First-principles data

1. perovskite LaYO₃, cerium dopant on a lanthanum site (Ce_La), site fraction 1/8: r²SCAN total magnetization of the cell 1 μ_B, largest single-site spin moment (m_max) 0.959 μ_B
2. Pb₈S₅Se₃ (#10): r²SCAN calculated width of the largest electronic gap close to EF 0.640 eV, calculated E_gap (HOMO-LUMO) 0.640 eV
3. Ti6CoCu (I4/mmm): EAM (force field) frequency of the lowest Γ-point optical mode (negative values denote imaginary frequencies) 103.3 cm^-1
4. TaNb₂Mn₃ (#123), neutral niobium-on-tantalum antisite defect (Nb_Ta), calculated in a cell of 24 atoms: HSE density of states N(E) averaged over approximately EF ± 0.4 eV 0.230 states/eV per atom
5. cristobalite-type GeO₂ (#92), sodium dopant on a germanium site (Na_Ge), site fraction 1/8: GGA-PBEsol total magnetization of the cell 1 μ_B, largest single-site spin moment (m_max) 0.417 μ_B
6. TaMoS3Se (Cm), sheet, 2 layers: rVV10 density of states N(E) averaged over approximately EF ± 0.2 eV 0.566 states/eV per atom
7. MgTe (#166), 2D slab, 2 ML: rMS-RPBEl electron affinity 2.80 eV
8. UAs₂ (#129), (100) face, 7.8 Å thick layer: LDA (remark: doubtful: it includes the strain energy of another functional's geometry) E_surf 1.57 J/m2
9. CaMnOS (#36): PET-OMat-S (machine-learned potential) (remark: not the ground state) bulk modulus K 65 GPa
10. BaSr₄Ca₄ (#139), neutral interstitial nitrogen atom (Nᵢ), 27-atom cell, chemical potentials of the pure elements: GGA-PBEsol defect formation enthalpy ΔHf -1.92 eV
11. Co, slab model of the (0001) surface, ca. 10 Å thick, outermost cobalt exchanged for rhodium: PBEsol+DMFT maximum dynamically screened moment of a d shell in the paramagnetic state 0.777 μ_B, maximum instantaneous local moment of a d shell 1.643 μ_B, quasiparticle mass enhancement 1.925
12. Au₂GeO₃ (#9): GW (G₀W₀@PBEsol) onset of the high-absorption region (α ≥ 10/μm) 3.587 eV, optical reflectance for 589 nm light 17.14 %, index of refraction at 589 nm 2.411, Im(ñ) at 589 nm 0.060, index of refraction at 193 nm 1.959, Im(ñ) at 193 nm 1.095
13. Au₂Ag (#141): HSE density of states N(E) averaged over approximately EF ± 0.4 eV 0.259 states/eV per atom
14. BaWN₃ (#1), neutral barium-site vacancy (V_Ba) (site 1 of 2), 30-atom cell, chemical potentials of the pure elements: MACE-MPA-0+D3(BJ) (machine-learned potential) defect formation enthalpy ΔHf 3.84 eV
15. Sr₃Pd₂As₃ (#63), (110) face, 8.1 Å thick layer: GGA-PBEsol vacuum work function 3.28 eV
16. TiTaCo₂ (#123), (110) face, 4.0 Å thick layer: HSEsol vacuum work function 4.26 eV
17. YHf3N4 (P63/mmc), neutral Hf vacancy (site 2 of 2), 48-atom cell: HSE density of states N(E) averaged over approximately EF ± 0.4 eV 0.206 states/eV per atom
18. VMo3Ge5Si3 (Pm): r²SCAN cell parameter a 6.248 Å, lattice constant b 3.367 Å, c lattice constant 8.524 Å
19. LiBa₃SrBi₃O₁₂ (#166): r²SCAN (remark: doubtful) hole effective mass (harmonic mean over directions) 1.209 m₀
20. TiSn₂S₂Te₃Se (#8): rev-vdW-DF2 density of states N(E) averaged over approximately EF ± 0.4 eV 0.339 states/eV per atom, ΔE_mix vs. C2/m TiSn₂S₂Se₄ and C2/m TiSn₂S₂Te₄ -13.36 meV atom⁻¹
21. CaLaCuSe₂Te (#63), neutral calcium-site vacancy (V_Ca), 36-atom cell, chemical potentials of the pure elements: PET-MAD-S 1.6 (machine-learned potential) defect formation enthalpy ΔHf 4.64 eV
22. BaIn₃Bi (#107), (100) face, 4.9 Å thick layer: LDA (remark: doubtful: the cells may differ in a second way, such as a distortion that only some of them made, so their differences needn't come from the stated change) vacuum work function 3.63 eV
23. Zr₄NbCN₄ (#166), neutral niobium-on-zirconium antisite defect (Nb_Zr) (next to 3 C and 3 N), calculated in a cell of 30 atoms: optPBE-vdW density of states N(E) averaged over approximately EF ± 0.4 eV 0.340 states/eV per atom
24. NbW₂S₃Te₃ (#8), arsenic dopant on a sulfur site (As_S) (site 2 of 3), site fraction 1/9: HSE (remark: doubtful: it includes the strain energy of another functional's geometry) substitution energy E_sub 1.67 eV
25. InHS (P-1), Sb substituting for S, 1 in 8: r²SCAN+D3(BJ) cell parameter a 3.979 Å, lattice constant b 3.981 Å, c lattice constant 10.10 Å, average nearest-neighbor distance at the 3-coordinate dopant site 2.740 Å, relative change in volume per atom 3.341 %
26. Cs6Sn2BiSb5 (P1): r²SCAN volume per atom 46.0 Å³ per atom
27. PtTeCl₂ (#2), 2D slab, 2 ML: rVV10 electron band mass 0.83 m₀
28. Zn₅S₂Te₃ (#119): r²SCAN hole effective mass (harmonic mean over directions) 0.296 m₀
29. AgPd₇Al (#44): MACE-MPA-0 (machine-learned potential) volume per atom 15.5 Å³ per atom
30. BiSF (#186): HSE ΔHf -1.23 eV/atom
31. Ta₄Se₇S (#8): MS-PBEl (remark: doubtful: it includes the strain energy of another functional's geometry) ΔHf -0.72 eV/atom
32. TiSbP₃ (#6): HSE density of states N(E) averaged over approximately EF ± 0.4 eV 0.363 states/eV per atom, G_Hill 34.88 GPa, Young's modulus E in the Hill approximation 93.03 GPa, max. Γ phonon freq. (computed cell) 367.6 cm^-1, νH 0.333, isotropic aggregate VP 5.450 km/s